Within r2SCAN, the oxygen–tin complex (O_i–Sn_Si) in α-quartz silicon dioxide (P3_221) (charge-state-specific ground-state geometry) (remark: not checked against measurements) is found to have a relaxation volume (charge 0) of 26.2 Å³, a slope of the formation energy with tensile biaxial strain in the (001) plane (charge 0) of -79 meV/%, a slope of the formation energy with tensile strain under uniaxial stress along [100] (charge 0, minimum over orientations) of -51 meV/% and a slope of the formation energy with tensile strain under uniaxial stress along [100] (charge 0, maximum over orientations) of -21 meV/%.
The vacancy–aluminum complex (V_O–Al_Ge) in quartz-type germania (charge 0, spin 1/2, about C1 symmetry, nucleus: O with 2 Ge at 1.73 to 1.77 Å, 1.77 Å from the atom with the most spin) was studied in r²SCAN on HSE06 geometries, where its quadrupole coupling eQVzz/h of ¹⁷O equals -7.77 MHz and its net spin on the atom (in its Voronoi cell) equals 0.083 electrons.
an excess oxygen atom in a-Ti42C17N41 (single-cell result, most stable binding site, local environment Ti 1.75, Ti 1.94, N 2.55 Å, without zero-point energy) was studied in RPBE on rescaled r²SCAN geometries (remark: not checked against measurements; a cell of the glass isn't fully settled; a learned potential made the glass), where its solution energy at the most stable site (per atom, from triplet O2 gas) equals -3.35 eV.
polar orthorhombic HfO2 with Ce substituting for 12.5% of the cations ((001)-oriented film, ε = -2% (biaxial), one Hf28Ce4O64 special quasirandom structure, monodomain, x1 along the long cell axis, x3 along P referenced to fluorite) was studied in PBEsol (remark: not checked against measurements), where its elastic constant C44 equals 88 GPa, its elastic constant C55 equals 90 GPa and its elastic constant C66 equals 132 GPa.
A C atom (in C4H12NSi; bonded to 2 H, N and C; one of 2 alike) of reacted SiH2(NEt2)2 (split into C4H12NSi (on Si) and C4H10N (on Si)) on clean Si(100)-p(2×2) with buckled dimers (adsorbed at an areal density of 0.42/nm²) was studied in HSE06 ΔSCF on r²SCAN+rVV10 geometries (remark: its lab check passed, but had no case like this; other products may be lower), where its core-level C 1s binding energy (from the vacuum level of the adsorbate-free surface, calibrated to one measured line) equals 291.18 eV.
The reaction Ta-N + HCl → Ta-Cl + H-N of one molecule with one Ta-N bond in amorphous phase of Ta3N5 (single representative site, r(Ta–N) = 2.04 Å, 5 N on the attacked Ta, 4 Ta on the leaving N, angles to the bond 97°/98°/140°) was studied in r²SCAN+rVV10 (remark: this method missed its lab check on reaction energies; a learned potential made the glass; other bonds change too; the search is unsure in glasses with a metal; the molecule splits at another bond first; the attacked bond doesn't fully break), where its free energy of reaction (each gas at 1 bar, 25 °C) equals 1.96 eV, its free energy of reaction (each gas at 1 bar, 400 °C) equals 2.59 eV and its free energy of reaction (each gas at 1 bar, 900 °C) equals 3.41 eV.
a bilayer of H-WSTe (Te-W-S from the bottom) on H-WSTe (S-W-Te from the bottom) sliding from AbA BcB to AbA CaC stacking (sites lettered from the bottom, anions in capitals) was studied in r²SCAN+rVV10 (remark: this method missed its lab check), where its width of a shear domain wall (Frenkel-Kontorova model) equals 4.89 nm.
Within r²SCAN+rVV10, the reaction GaCH3(g) + H* → GaH(CH3)* (insertion in a surface bond) at a surface N atom on H-terminated InN(000-1) (θ_H = 0.75 ML, cell area 1.30 nm²) is found to have a zero-point correction to the activation barrier (from the adsorbed state) of -0.17 eV, a zero-point correction to the transition-state energy (relative to the separated reactants) of -0.11 eV, a zero-point correction to the adsorption energy before reaction of 0.06 eV and a zero-point correction to the reaction energy (from the separated reactants to the product) of -0.01 eV.
The band of the antisymmetric Si-C stretch of CH3 bonded to Si (mixed with the rock of CH3 bonded to Si; skeletal bend at Si bonded to two C, N and O; one mode per cell) at the reacting site before the step O-H* + O-SiMe2(NMe2)* → (O)2SiMe2* + HNMe2 (earlier: SiMe2(NMe2)2 binds at O-H and loses NMe2 as HNMe2) on amorphous InGaZnO4 surface with 6.9 OH groups per nm² (cell area 1.2 nm²) was studied in PBEsol (remark: not checked against measurements; one small patch, and a learned potential made the glass; rough, from few k-points), where its infrared intensity (per cell, summed over both in-plane directions) equals 43 km/mol.
Within harmonic transition-state theory on RPBE//rev-vdW-DF2, the reaction AlH3(N(CH3)3)* → AlH2(N(CH3)3)* + H* on Al/Rh-terminated RhAl(110) precovered with 3.0 PF3 per nm² (surface cell area 1.01 nm²) (remark: may be too fast, as any rise to the separated fragments isn't counted) is found to have a log10 of the forward rate constant in s⁻¹ (200 °C) of 12.6, a log10 of the forward rate constant in s⁻¹ (300 °C) of 12.7, a log10 of the forward rate constant in s⁻¹ (400 °C) of 12.7 and a log10 of the reaction probability per collision from the gas (300 °C, if the layer doesn't block it) of 0.0.
The reaction As-As + HF → As-F + H-As of one molecule with one As-As bond in amorphous As2Se3 (at one 2.51 Å bond picked as typical, with the attacked As bonded to 2 Se and 1 As, and the leaving As to 2 Se and 1 As at angles of 94° and 101° to the bond) was studied in PBE0-D3(BJ) on r²SCAN+rVV10 geometries (remark: the same calculation in r2SCAN+rVV10 missed its lab check on reaction energies; a learned potential made the glass), where its reaction energy (from the free gas and the empty glass, negative if favourable) equals 0.80 eV.
An O atom (bonded to 3 In; 3.08 Å from the defect) at an O vacancy (charge 0; the missing O was bonded to 2 In and 1 Ga; nearest metals In at 1.7 Å, Ga at 1.8 Å, In at 2.6 Å, Zn at 3.7 Å and Ga at 3.8 Å) in amorphous In-Ga-Zn oxide (In:Ga:Zn = 10:1:1) was studied in r2SCAN (remark: such values missed their lab check; a learned potential made the glass), where its quadrupole coupling C_Q of ¹⁷O equals 5.46 MHz and its field-gradient asymmetry η equals 0.33.
Within PBEsol, random substitution of aluminum by palladium in cubic Al3Sc (scandium trialuminide) (Pm-3m) (2.9 defects per 100 lattice sites, i.e. 4% of the Al sublattice) is found to have a root-mean-square displacement of the atoms from their lattice sites of 0.05 Å and a largest principal strain against the perfect crystal at equal volume (in any cell, uncertain by up to 2 points) of 0.4 %.
Within rev-vdW-DF2//r²SCAN+rVV10, the reaction HF(g) → HF(surface, split or whole) on HF-adsorbed fluorinated w-ZnO(10-10) (rearranged, with surface F, 4.5 HF/nm²) (1.34 nm² surface cell) (remark: not checked against measurements; a rebuilt layer, which a real surface needn't reach) is found to have a mean reaction energy (from zero up to this coverage) of -0.82 eV and a mean reaction energy (from 3.0 per nm² up to this coverage) of -1.19 eV.
Be on In's site in zinc-blende InP (F-43m) (in its lowest form at each charge) was studied in HSE06, where its change in formation energy at a hydrostatic volume change of -1.5% (charge -1, Fermi level at the valence band top) equals -171 meV, its change in formation energy at a hydrostatic volume change of +1.5% (charge -1, Fermi level at the valence band top) equals 161 meV, its change in formation energy at -2% biaxial strain in the (001) plane (charge -1, Fermi level at the valence band top) equals -284 meV, its change in formation energy at +2% biaxial strain in the (001) plane (charge -1, Fermi level at the valence band top) equals 74 meV, its change in formation energy at -1% strain under uniaxial stress along [110] (charge -1, Fermi level at the valence band top) equals -103 meV and its change in formation energy at +1% strain under uniaxial stress along [110] (charge -1, Fermi level at the valence band top) equals 18 meV.
Within HSE06 on r²SCAN+rVV10 geometries, monoclinic (P21/c) Hf0.5Zr0.5O2 with N on 3.12% of the anion sites and compensating vacancies on 1.56% of the O sites (clamped to the polar phase's (001) plane at 0% biaxial strain, in its own lowest orientation, one quasi-random Hf16Zr16O61N2 cell) (remark: not checked against measurements) is found to have an energy relative to the polar Pca21 film of -64.0 meV per formula unit.
Within ωB97M-V/SMD//B3LYP-D4, the third intermediate in the aqueous cleavage of the Si-N bond of Si(NHSiH3)(NH2)2-NH2 (a cluster model of silicon nitride) by two HF (3 further explicit waters, etchant at 1 mol/L, its parts already together, associative path; at this point: adduct) is found to have a Si-N Wiberg bond order (bond to the leaving group) of 0.86, an intrinsic atomic orbital charge on the central Si of 1.78 e, an intrinsic atomic orbital charge on the leaving N of -1.03 e and a Si-F Wiberg bond order (new bond) of 0.48.
bulk Si (Fd-3m) containing Be_Si defects at a site fraction of 0.781% (3.9×10²⁰ cm⁻³) (ordered doping, neutral -43m-symmetry centers, lattice parameters constrained to those of the undoped r2SCAN crystal) was studied in r2SCAN (remark: not checked against measurements), where its mean nearest-neighbor distance of Be equals 2.235 Å, its displacement of Be from the lattice site equals 0.00 Å and its mean nearest-neighbor distance of the replaced atom in the undoped host equals 2.357 Å.
Within RPBE, an ordered alloy with Sn substituting for 1 of 16 Mo atoms in Mo (molybdenum) (Im-3m) (uncharged Mo15Sn ordered cell, symmetry Pm-3m) is found to have a mean lattice constant a (of the host's cell) of 3.194 Å.
Within r²SCAN+rVV10, a surface O atom (bonded to 2 Al; accepting an H bond from N; 2.4 Å below the adsorbate-free surface's top heavy atom) beside reacted Mo(NtBu)2(NMe2)2 (turned into C12H31MoN4 (with H from the slab, on O)) on amorphous Al2O3 with 7.2 OH per nm² (coverage 0.45 per nm²) (remark: one small patch, and a learned potential made the glass; the surface is metastable, as it has a lower form; other products may be lower) is found to have a shortest bond length O-Al of 1.74 Å, a longest bond length O-Al of 1.79 Å and a hydrogen-bond length from H to its acceptor (accepted from N) of 1.82 Å.
Within r²SCAN on r²SCAN+rVV10 geometries, a Ta atom (bonded to 5 N, and to 3 W of the surface) of intact adsorbed Ta(NMe2)5 on bare W(110) slab (adsorbed at an areal density of 0.88/nm²) (remark: partly dissociated, with a bond stretched by over 18%; at best metastable, as a reacted form is lower) is found to have a Bader charge of Ta (ground state) of 2.11 e, a Bader charge of Ta (with the core hole, counting its charge) of 1.58 e and an adsorbate's gain of Bader electrons with the core hole (which overstates the charge transfer) of 1.22.
Ca on Ga's site next to Mg on Ga's site in wurtzite GaN (P63mc) (charge 0, spin 1, about C1 symmetry, nucleus: Ga with 4 N at 1.93 to 1.94 Å, 1.93 Å from the atom with the most spin) was studied in HSE06 (remark: the isotropic part lacks core polarization), where its isotropic ⁶⁹Ga hyperfine coupling a equals -50.5 MHz and its axial ⁶⁹Ga hyperfine coupling b (A∥ = a + 2b) equals 0.63 MHz.
A gold-on-zirconium substitution (Au_Zr) in baddeleyite (zirconium dioxide) (total magnetic moment 1 μB for q = -2 and 0 μB for q = -3, metastable configuration at q = -3) was studied in HISS (remark: this method missed its lab check), where its transition level above valence band (-2/-3) equals 4.36 eV and its transition level below conduction band (-2/-3) equals 1.77 eV.
Within ωB97M-V/C-PCM//B3LYP-D4, the splitting of the silicon–hydrogen bond of SiH(SiH3)F–H (a cluster mimicking silicon) by HF dissolved in water (with 3 extra explicit water molecules and 1 M etchant, via an associative route) (remark: this method missed its lab check; the change with temperature is unreliable) is found to have a log10 of the Eyring rate per bond in s⁻¹ (80 °C, 1 mol/L of etchant) of 1.9.